DFT results

amorphous HfO₂ with 6.7×10¹⁴ OH/cm², reaction O-H* + Hf(NMe2)4 → O-Hf(NMe2)3* + HNMe2 (Hf(NMe2)4 = tetrakis(dimethylamido)hafnium) at a full inhibitor layer of pyrrole (bound by pyrrole + OH* → C4H4N* + H2O; 3.3 per nm²), less one molecule per cell,, 1.19 nm² supercell, gas pressure 10 Pa | transition-state theory on r2SCAN+rVV10 (remark: not checked against measurements; from a constrained structure, not a true saddle; one patch of a glass that a learned potential made; the top may be a constrained point on the way into the layer; with estimated vibrations) | log10 of the net rate per site in s⁻¹ at 150 °C, ignoring competing reactions 2.7 | log10 of the net rate per site in s⁻¹ at 250 °C, ignoring competing reactions 0.7 | log10 of the net rate per site in s⁻¹ at 350 °C, ignoring competing reactions -0.6
Ru adatom on free-standing 1H-WS₂ monolayer with a WS_6 vacancy, one W removed with all six nearest S, as adsorbed | r2SCAN+rVV10 (remark: this method missed its lab check) | vertical distance from the sheet midplane 0.00 angstrom
the reaction PH2* → PH* + H* on Al/Ir-terminated IrAl(110) | RPBE//rev-vdW-DF2 (remark: the saddle is mainly another motion than the bond's breaking) | reaction barrier measured from the adsorbed reactant 0.74 eV
low-density amorphous InGaZnO₄ (5.24 g/cm³), O atom (neighbours Ga at 1.84 Å (which has 3 O), Ga at 1.85 Å (4 O), Zn at 2.13 Å (4 O); 3.32 Å from the defect) at an O vacancy (charge +1; the missing O was bonded to 2 Ga and 1 Zn; nearest metals Ga at 1.8 Å, Zn at 2.1 Å, Ga at 2.7 Å, Zn at 3.1 Å and Zn at 3.6 Å) | LAK on r2SCAN geometries (remark: a learned potential made the glass; this form is never the stable one in HSE06) | s-like net spin within the atom's PAW radius 0.005 electrons | p-electron spin moment of the atom within its PAW sphere 0.056 electrons
O-covered W(110) at a coverage of 4.7 O atoms/nm², starting from the clean surface, removal of one surface atom as WO3(g), 0.85 nm² slab cell | rev-vdW-DF2//r2SCAN+rVV10 (remark: not checked against measurements; an upper bound) | removal energy at the easiest site found, with any ligands taken from the surface 10.68 eV
diamond (C), Se_C defect, growth conditions chosen to minimise the dopant's formation energy, chemical potentials of 0 eV (Se) and 0.12 eV (C) referenced to the elements | r2SCAN with HSE06 band edges (remark: not converged with the cell's size; the defect may not keep this charge in a larger cell; not checked against measurements) | E_f(q = -2, EF = E_VBM) 25.89 eV
methylated amorphous SiO₂ with 2.8 Si-CH₃/nm² and 1.4 OH/nm² (model of SiOCH), reaction Ru(tmm)(CO)3 → Ru(tmm)(CO)2* + CO (Ru(tmm)(CO)3 = tricarbonyl(trimethylenemethane)ruthenium) at a full inhibitor layer of butanoic acid (bound by nPrCOOH + OH* → C4H7O2* + H2O; 0.7 per nm²), 1.45 nm² supercell, gas pressure 10 Pa | transition-state theory on r2SCAN+rVV10 (remark: not checked against measurements; an unconfirmed saddle; one patch of a glass that a learned potential made; the slab may have a lower form; with estimated vibrations) | Arrhenius activation energy of the surface reaction starting from the adsorbed state at 250 °C 1.73 eV | log10(ν / s⁻¹) of the reaction out of the adsorbed state at 250 °C 13.1 | lg(k/s⁻¹) for the reaction starting from the adsorbed state, 250 °C -3.6 | log10(k_−1/s⁻¹) for the reverse step at 250 °C 9.5 | base-10 logarithm of the reactive sticking coefficient, 250 °C -16.8
MoO₃ adsorbate on Mo(321) | r2SCAN+rVV10//rev-vdW-DF2 (remark: the same calculation in rev-vdW-DF2 missed its lab check) | Ead (negative = bound) -7.98 eV | formation energy referenced to solid Mo and gas-phase H₂O and H₂ -4.47 eV
the aqueous oxidation of the Si-Si bond of SiHF-Si on an edge of a ten-atom cage cut from silicon and capped with H, as on a (100) face (a cluster model of silicon) by HO2⁻, 3 further explicit waters, etchant at 1 mol/L, multistep oxidation | PBE0-D3(BJ)/SMD//B3LYP-D4 (remark: this method missed its lab check) | ΔG of the reactant complex vs. separated reactants (25 °C) 21.5 kJ mol⁻¹ | free energy ΔG of the reaction intermediate referenced to infinitely separated reactants (adduct, 25 °C) -22.6 kJ mol⁻¹ | G(TS2) − G(separated reactants) for Si–O bond making, Si–Si and O–O bond breaking and H transfer at 25 °C -12.1 kJ mol⁻¹ | ΔG(separated reactants → product complex) at 25 °C -498.6 kJ mol⁻¹
surface step AlH₂(acac)* → AlH₂* + acac* on the Ir(111) surface, acac: acetylacetonate | optB88-vdW//rev-vdW-DF2 (remark: the same calculation in rev-vdW-DF2 missed its lab check; a bond is so stretched that an adsorbate may be little more than its pieces; the path may rise further; the barrier may be far too high, as the path may not begin at the reactant's lowest pose; only an estimate, as no saddle converged) | reaction barrier measured from the adsorbed reactant 3.56 eV
NiAl (space group Pm-3m), slip by [001] on (110), under 3% compressive strain along the plane's normal, counting the work against that constant stress | RPBE on r2SCAN geometries (remark: not checked against measurements) | unstable SFE with out-of-plane relaxation only 1539 mJ/m²
4H-SiC(0001), with one OH on each top Si atom, reaction O-H* + HfCl4 → O-HfCl3* + HCl (first ligand exchange), in-plane supercell area 0.98 nm² | r2SCAN+rVV10 (remark: not checked against measurements; on the hexagonally stacked one of this polytype's two terraces) | energy of adsorption before reaction, with negative values for bound states -1.13 eV | overall reaction energy, from separated reactants to separated products -1.04 eV | reaction energy ΔE, separated reactants → adsorbed products (before desorption) -1.43 eV | energy of desorption of the gaseous product 0.39 eV
gas-phase reaction Si(allyl)Me3 → SiMe3 + allyl | a collision-limit estimate on ωB97M(2)//PBE0-D3(BJ) (remark: not checked against measurements) | log10(k∞,max/s⁻¹) at 200 °C -17.4 | log10(k∞,max/s⁻¹) at 300 °C -11.1 | log10(k∞,max/s⁻¹) at 400 °C -6.6
aqueous-phase acidic Si–Cl hydrolysis with H₃O⁺ in a SiH(SiH₃)₂–Cl cluster representing silicon after halogen etching, explicit solvation by 3 extra waters, 1 molar etchant, direct channel, not via an adduct | PBE0-D3(BJ)/SMD//B3LYP-D4 (remark: this method missed its lab check; probably too high, as the hydronium must stay beside the bond) | ΔG of the reactant complex vs. separated reactants (25 °C) 35.0 kJ mol⁻¹ | Gibbs energy at 25 °C of the activated complex (forming Si···O, breaking Si···Cl) minus that of the isolated reactants 107.9 kJ mol⁻¹ | ΔG(separated reactants → product complex) at 25 °C 55.5 kJ mol⁻¹
wurtzite GaN (space group P63mc), interstitial Mo, net spin 3 μB at charge +3 and 2 μB at charge +2 | r2SCAN (remark: this method missed its lab check) | (3+/2+) CTL above the VBM 1.02 eV | (3+/2+) CTL below the CBM 1.35 eV
first intermediate in the aqueous cleavage of the Si-O bond of Si(OSiH3)(OH)2-OSiH3 (a cluster model of SiO2) by H2O2 (keeping its O-O bond), 3 further explicit waters, etchant at 1 mol/L, associative path; at this point: adduct | ωB97M-V/SMD//B3LYP-D4 | Wiberg bond order between the central Si and the leaving O 0.58 | intrinsic atomic orbital (IAO) charge on the Si center 1.86 e | q_IAO(leaving O) -1.03 e
gas-phase dissociative ionization e⁻ + AlMe2(dmp) → AlMe(dmp)⁺ + CH3 + 2 e⁻, dmp: 3-dimethylaminopropyl | PBE0-D3(BJ)//ωB97X-D3(BJ) (remark: not checked against measurements) | 0 K thermochemical threshold energy 8.22 eV
reaction Si(SiH₃)(OH)₂-SiH₃ + H2O (Si-Si cleavage, aqueous, Si cluster model), extra explicit H2O: 3, medium: pure water, mechanism: direct with no adduct | LC-ωPBE-D3(BJ)/SMD//B3LYP-D4 (remark: this method missed its lab check) | Gibbs free energy of activation ΔG‡ at 25 °C for the greatest climb from the reactants or any previously reached minimum 101.0 kJ mol⁻¹ | base-10 logarithm of the per-bond Eyring rate (s⁻¹) in neat water at 25 °C -4.9
planar-constrained hexagonal h-AlN with 16.7% of the cations replaced by La, 0% biaxial strain relative to the wurtzite phase's (0001) plane, one Al₄₀La₈N₄₈ SQS cell | PBEsol (remark: not checked against measurements) | ΔE relative to the wurtzite film 410.5 meV per formula unit
alpha-Al₂O₃ (space group R3̄c), Ruᵢ defect, total magnetic moment 1 μB for q = +1 and 2 μB for q = 0 | HISS (remark: the spin is unsure; such barriers missed their lab check, and real ones can be far lower) | classical barrier for electron capture at charge state +1 (configuration-coordinate diagram) 0.07 eV | Marcus electron-capture barrier, q = +1 0.08 eV
single Al atom on freestanding graphene with a H-terminated four-atom hole (one C and its three neighbours), one H on each of 6 rim atoms | r2SCAN+rVV10 (remark: not checked against measurements) | cross-layer diffusion barrier starting at the landing site 1.22 eV
c-BN, Sb_B defect, q = +1, S = 1/2, n_def = 1 × 10²⁰ cm⁻³, no scattering by free electrons or holes | HSE06 (partly with r2SCAN force constants) + T-matrix and Boltzmann transport (remark: the same calculation in r2SCAN missed its lab check on dopants that give free carriers; the defect's scattering is probably a little low; leaves out scattering by the defect's spin or reorientation; from a small supercell, whose images affect the defect strongly) | lattice thermal conductivity κL at 300 K for a boundary mean free path of 20 nm 54.8 W/m-K | lattice thermal conductivity κL at 300 K for a boundary mean free path of 100 nm 125 W/m-K | lattice thermal conductivity κL at 300 K for a boundary mean free path of 1000 nm 197 W/m-K
diamond cubic Si, Ptᵢ defect, charge +1, spin 1/2, about C2h symmetry, nucleus: Pt with 6 Si at 2.38 to 2.43 Å, part of the defect, 2.38 Å from the atom with the most spin | DD-PBE0 on HSE06 geometries (remark: transition-metal guests' couplings missed their lab check; probably depends on the cell's size; much of the isotropic part may be the PAW potential's error; the orbital term is left out, and may be large) | isotropic hyperfine interaction a_iso with platinum-195 -201 MHz
w-AlN, Si_N defect, net spin moment: 0 μB for charge +5, 1 μB for charge +4, metastable defect configuration for charge +4 | r2SCAN (remark: the same atoms are lower as another defect; it has rearranged away from the named sites; one charge is never the lowest (negative U); an unsure charge correction; this method missed its lab check) | (5+/4+) CTL above the VBM 1.35 eV | (5+/4+) CTL below the CBM 3.55 eV
reaction Ru(EtCp)* + O* → Ru(cyclo[C(CHCH3)CHCHCHCH])* + OH* on Ru(0001) | rev-vdW-DF2 (remark: this method missed its lab check; the barrier may be too low, as DFT didn't follow the whole path) | transition-state energy relative to the separately adsorbed reactants 1.49 eV
transition state of the gas-phase reaction Si(CH3)2(N(CH3)2)2 + cyclo[CH2SiH2CH2SiH2] → Si(CH3)2(N(CH3)2)(CH2SiH2CH2SiH2N(CH3)2), singlet path; second reactant: a molecular model of a carbosilane ring of two Si; surface modeled: a low-k organosilicate | ωB97X-D3(BJ) | d(Si–N) of the forming bond 1.86 angstrom | Mayer bond order between the bond-forming Si and N atoms 0.74
[MnF₃(H₂O)₃]⁻ dissolved in water, distorted octahedral, sextet | ωB97M-V/SMD//B3LYP-D4 with no outer waters | intrinsic atomic orbital (IAO) charge of the Mn atom 1.45 e | IAO atomic charge averaged over the F ligands -0.83 e | average H2O ligand charge (IAO) 0.01 e | intrinsic atomic orbital (IAO) charge of the most positive hydrogen 0.419 e | spin population on Mn 4.78
bare wurtzite ZnO(101̄0) surface, surface Zn atom (bonded to 3 O, and to N of the adsorbate; 0.2 Å above the adsorbate-free surface's top heavy atom) beside the adsorbed product of the step Hf(NMe2)3* → Hf(NMe2)2* + NMe2* (earlier: Hf(NMe2)4 dissociates at its bond to NMe2), surface coverage 0.75 nm⁻² | r2SCAN ΔSCF on r2SCAN+rVV10 geometries (remark: its lab check passed, but had no case like this; its calibration, in a metal, may not carry over; the product may have lower forms) | Zn 2p3/2 core-electron binding energy (CEBE) from the adsorbate-free substrate's vacuum level on a scale anchored to one measured line 1026.94 eV
MoSi₂, [11̄0] step on the (110) surface, C11b structure, unreconstructed, one layer high, from the vicinal (2 2 -1) surface with terraces 15.6 Å wide, second lowest-energy edge termination in PBEsol at midway chemical potentials, whose least coordinated atom is Si with 5 neighbours, stoichiometric | r2SCAN+rVV10 on rescaled PBEsol geometries (remark: such dipoles came out smaller than the few measured ones) | step-induced dipole moment μ per edge repeat (μ > 0 lowers the work function) -0.296 D
monoclinic ZrO₂(1̄11), hydroxylated (4.5 bridging OH per nm²), reaction [C4H10O3P]H* + Ru(EtCp)2 → [C4H10O3P]Ru(EtCp)* + EtCpH (Ru(EtCp)2 = bis(ethylcyclopentadienyl)ruthenium) at a full inhibitor layer of butylphosphonic acid (bound by BuPO3H2 + OH* → PC4H10O3* + H2O; 4.5 per nm²), less one molecule per cell,, in-plane cell area 1.33 nm² | optB88-vdW//r2SCAN+rVV10 (remark: not checked against measurements; the reference layer relaxed to a lower form) | adsorbed-product state energy with respect to the isolated reactants 0.50 eV | energy of the separated products relative to the separated reactants 1.71 eV
an isolated pair of neutral Kr and Os atoms, lowest electronic state found, positive if the Os end is positive | scalar-relativistic r2SCAN | dipole moment μ at an interatomic distance of 0.35 Å -2.49 D | dipole moment μ at an interatomic distance of 0.4 Å -1.46 D | dipole moment μ at an interatomic distance of 0.45 Å -1.01 D | dipole moment μ at an interatomic distance of 0.5 Å -3.04 D | dipole moment μ at an interatomic distance of 0.6 Å -2.37 D | dipole moment μ at an interatomic distance of 0.7 Å -1.91 D
amorphous Ga-Zn-O with Ga:Zn = 5:1, O atom (bonded to 3 Ga; 2.17 Å from the defect) at an O vacancy holding one H (charge -1; as H on metal; the missing O was bonded to 3 Ga; nearest metals Ga at 1.5 Å, Ga at 1.7 Å, Ga at 2.1 Å, Ga at 3.2 Å and Ga at 3.4 Å) | LAK on r2SCAN geometries (remark: such values missed their lab check; a learned potential made the glass; metals trap two of the electrons, and in HSE06 such forms are almost never as stable as charge +1) | ¹⁷O quadrupolar coupling constant C_Q 3.37 MHz